Computed values

Calculations on the band of the Ru-C stretch of CH bonded to two C and Ru (the higher in wavenumber of 2 such; 2 modes per cell) at the reacting site before the step O-H* + O-Ru(EtCp)* → (O)2Ru* + EtCpH (earlier: Ru(EtCp)(dmpd) binds at O-H and loses dmpd as Hdmpd; dmpd = 2,4-dimethylpentadienyl) on amorphous SiO$_2$ with 4.1 OH/nm² (computational cell 1.5 nm² in area) with r2SCAN+rVV10 (remark: such values missed their lab check in r2SCAN+rVV10; one small patch, and a learned potential made the glass; less sure, as it couples to atoms that were held) yield an intensity-weighted centroid of the harmonic frequencies of 496 cm^-1 and a harmonic band position after H → D exchange of 469 cm^-1.

Calculations on the band of the C-H stretch of CH bonded to two C and O (one mode per cell) at the reacting site after the step AlMe2(OiPr) → AlMe(OiPr)* + Me* on bare Ru(0001) (1.0 nm² cell) with r2SCAN+rVV10 (remark: such values missed their lab check in r2SCAN+rVV10; the product may have lower forms) yield a harmonic normal-mode frequency of 2875 cm^-1, a Morse estimate of the anharmonic vibrational wave number of 2724 cm^-1 and a harmonic band position after H → D exchange of 2116 cm^-1.

Calculations on W$_\text{Mo}$–C$_\text{S}$ in 2H-MoS$_2$ in No. 194 (2H polytype, at the measured lattice, charge 0, Cs symmetry, local vibrational mode: the highest of 3, mainly a stretch of W-C) with RPBE yield a mode frequency (harmonic) of 636 cm^-1.

With rev-vdW-DF2, we obtain for the band of the symmetric C-H stretch of CH2 bonded to C and N (2 modes per cell) at the reacting site before the step O-SiH2(NEt2)* + H2O → O-SiH2(OH)* + HNEt2 (earlier: SiH2(NEt2)2 binds at O-H and loses NEt2 as HNEt2) on amorphous InGaZnO4 with 6.9 OH per nm² (1.2 nm² cell) (remark: such values missed their lab check in r2SCAN+rVV10; one small patch, and a learned potential made the glass) an intensity-weighted centroid of the harmonic frequencies of 2906 cm^-1.

With rev-vdW-DF2, we obtain for the band of the bend of NH bonded to three Al (the 3rd highest in wavenumber of 3 such; 2 modes per cell) at the reacting site after the step N-H* + N-Hf(NH2)3* → (N)2Hf(NH2)2* + NH3 (earlier: HfCl4 binds at N-H and loses Cl as HCl, then NH3 replaces the grafted group's Cl with NH2, releasing HCl (three times)) on (10$\bar{1}$0) surface of AlN with one NH$_2$ group bonded to each outermost aluminum and one hydrogen atom to each outermost nitrogen (computational cell 0.9 nm² in area) (remark: the product may have lower forms) an intensity-weighted centroid of the harmonic frequencies of 911 cm^-1.

With r2SCAN+rVV10, we obtain for the band of the antisymmetric C-H stretch of CH3 bonded to C (12 modes per cell) at the reacting site after the step Si-H* + Mo(NtBu)2(NMe2)2 → Si-Mo(NtBu)2(NMe2)* + HNMe2 on Si(100)-(2×1), with one H on each dimer atom (1.2 nm² cell) (remark: the product may have lower forms) an intensity-weighted centroid of the harmonic frequencies of 3099 cm^-1, a Morse estimate of the anharmonic vibrational wave number of 2972 cm^-1 and a harmonic band position after H → D exchange of 2295 cm^-1.

Calculations on the band of the N-H stretch of weakly hydrogen-bonded NH bonded to two Si (one mode per cell) at the reacting site before the step N-HfCl3* + N2H4 → N-HfCl2(NHNH2)* + HCl (earlier: HfCl4 binds at N-H and loses Cl as HCl) on β-Si3N4(0001) with 6.0 NH2 and 6.0 NH per nm² (1.5 nm² cell) with rev-vdW-DF2 (remark: such values missed their lab check in r2SCAN+rVV10) yield a harmonic normal-mode frequency of 3240 cm^-1.

With RPBE at r2SCAN's lattice, we obtain for interstitial P in zinc-blende InP in F-43m (charge +1, Cs symmetry, local vibrational mode: the highest of 7 found about its light atoms) a harmonic mode frequency ω (64-site supercell, Brillouin zone sampled at one point) of 438 cm^-1.

Calculations on N$_\text{O}$ in cubic Sc$_2$O$_3$ in No. 206 (charge +2, C1 symmetry, local vibrational mode: the only one, mainly a stretch of O-N) with RPBE at r2SCAN's lattice (remark: its lab check passed, but had no case like this) yield a mode frequency (harmonic) of 1027 cm^-1.

With rev-vdW-DF2, we obtain for the band of the symmetric Ru-C stretch of CH bonded to two C and Ru (mixed with the symmetric W-Ru stretch of Ru bonded to five C and four W; one mode per cell) at the reacting site after the step RuCp2 → Ru(C5H5)* + C5H5* on clean W(110) surface (computational cell 1.1 nm² in area) (remark: such values missed their lab check in r2SCAN+rVV10; the product may have lower forms) a harmonic normal-mode frequency of 306 cm^-1.

With DFT (r2SCAN), we obtain for v$_\text{Zr}$–Si$_\text{Zr}$ in monoclinic ZrO$_2$ (charge -4, C1 symmetry, local vibrational mode: the 3rd highest of 3, mainly a stretch of O-Si) (remark: its lab check passed, but had no case like this) a mode frequency (harmonic) of 869 cm^-1, a harmonic wavenumber for ²⁸Si → ³⁰Si isotopic substitution at the Si atom of the defect of 863 cm^-1 and an ω$_{harm}$ (¹⁶O→¹⁸O, one O at 1.65 Å from defect Si) of 839 cm^-1.

Calculations on P$_\text{N}$–Be$_\text{Ga}$ in alpha-GaN (charge +1, C1 symmetry, local vibrational mode: the 8th highest of 8, mostly of atoms other than the defect's Be, in a phonon gap) with DFT (r2SCAN) (remark: its lab check passed, but had no case like this) yield a mode frequency (harmonic) of 365 cm^-1.

Calculations on the band of the Si-O stretch of OH bonded to Si (mixed with the bend of OH bonded to Si; motion of the slab's own bonds; the higher in wavenumber of 2 such; one mode per cell) at the reacting site before the step O-H* + Hf(NMe2)4 → O-Hf(NMe2)3* + HNMe2 on Si$_{0.5}$Ge$_{0.5}$(100) bearing OH at the Si end and H at the Ge end of each dimer, zigzagging along the dimer row (computational cell 1.2 nm² in area) with DFT-PBEsol (remark: one random arrangement of the alloy) yield a harmonic normal-mode frequency of 856 cm^-1.

Calculations on the band of the symmetric Ru-C stretch of CH bonded to two C and Ru (mixed with the symmetric Mo-Ru stretch of Ru bonded to five C and four Mo; one mode per cell) at the reacting site after the step RuCp2 → Ru(C5H5)* + C5H5* on bare Mo(110) (1.1 nm² cell) with rev-vdW-DF2 (remark: such values missed their lab check in r2SCAN+rVV10; the product may have lower forms) yield a harmonic normal-mode frequency of 302 cm^-1.

Calculations on Sc$_\text{Si}$–B$_\text{Si}$ in 4H-SiC in No. 186 (4H polytype, charge -1, Cs symmetry, local vibrational mode: the 2nd highest of 4, mostly of atoms other than the defect's B, in a phonon gap) with RPBE at r2SCAN's lattice (remark: its lab check passed, but had no case like this) yield a mode frequency (harmonic) of 691 cm^-1.

With DFT (r2SCAN), we obtain for N on Se's site next to O on Se's site in 2H-WSe2 in P63/mmc (2H polytype, at the measured lattice, charge -1, C3v symmetry, local vibrational mode: the 4th highest of 5, 2-fold degenerate) a mode frequency (harmonic) of 435 cm^-1 and a harmonic wavenumber after ¹⁶O → ¹⁸O isotopic substitution of the defect's oxygen of 412 cm^-1.

With RPBE at r2SCAN's lattice, we obtain for H$_\text{i}$–Zr$_\text{Hf}$ in polar orthorhombic HfO$_2$ in No. 29 (charge -1, C1 symmetry, local vibrational mode: the 3rd highest of 3) a mode frequency (harmonic) of 1067 cm^-1.

Calculations on the band of the bend of OH bonded to two Al (the highest in wavenumber of 3 such; one mode per cell) at the reacting site before the step O-SiMe3* + AlMe3 → O-AlMe2* + SiMe4 (earlier: SiMe3(NMe2) binds at O-H and loses NMe2 as HNMe2) on hydroxylated α-Al2O3(0001), with 15.3 bridging OH per nm² (1.4 nm² cell) with r2SCAN+rVV10 (remark: such values missed their lab check in r2SCAN+rVV10) yield a harmonic normal-mode frequency of 949 cm^-1.

With DFT-PBEsol, we obtain for the band of the symmetric Ir-O stretch of OH bonded to two Ir (one mode per cell) at the reacting site after the step H2O → OH* + H* (H2O dissociates at a bond to H) on clean Ir(111) surface (computational cell 1.0 nm² in area) (remark: such values missed their lab check in r2SCAN+rVV10; the product may have lower forms) a harmonic normal-mode frequency of 442 cm^-1.

With DFT (r2SCAN), we obtain for N on As's site next to Si on As's site in zinc-blende GaAs in F-43m (charge -1, Cs symmetry, local vibrational mode: the 6th highest of 6, mainly a stretch of Ga-Si) a mode frequency (harmonic) of 370 cm^-1 and a harmonic wavenumber for ²⁸Si → ³⁰Si isotopic substitution at the Si atom of the defect of 360 cm^-1.

Calculations on Ga$_\text{Hf}$–C$_\text{O}$ in Hf1 O4 Zr1 in No. 7 (polar orthorhombic phase, Hf and Zr in alternate (001) planes, charge +3, at a 3-fold site of O, C1 symmetry, local vibrational mode: the 2nd highest of 4) with RPBE at r2SCAN's lattice (remark: its lab check passed, but had no case like this; the structure may be metastable in r2SCAN) yield a mode frequency (harmonic) of 923 cm^-1.

With HSE06 at r2SCAN's lattice, we obtain for Si$_\text{Y}$–Hf$_\text{Y}$ in cubic Y$_2$O$_3$ in No. 206 (charge 0, C1 symmetry, local vibrational mode: the 2nd highest of 3, mainly a stretch of O-Si) (remark: its lab check passed, but had no case like this) a mode frequency (harmonic) of 760 cm^-1.

With DFT (r2SCAN), we obtain for Al on Zn's site next to N on Te's site in ZnTe in F-43m (charge 0, C3v symmetry, local vibrational mode: the 3rd highest of 4 found about its light atoms) (remark: further local modes may be missing) a mode frequency (harmonic) of 298 cm^-1, a harmonic mode frequency ω (64-site supercell, Brillouin zone sampled at one point) of 300 cm^-1 and a harmonic frequency ω with nitrogen-15 substituted for the defect's nitrogen-14 atom of 296 cm^-1.

With RPBE at r2SCAN's lattice, we obtain for v$_\text{As}$–Be$_\text{Ga}$ in CuAu-I ordered InGaAs$_2$ in No. 115 (In and Ga in alternate (001) planes (the real alloy is mostly random), charge +2, Cs symmetry, local vibrational mode: the 3rd highest of 3) a harmonic mode frequency ω (64-site supercell, Brillouin zone sampled at one point) of 274 cm^-1.